AgLiIn2Se4 in I-4; DFT-HSE06; ΔHf -0.78 eV atom⁻¹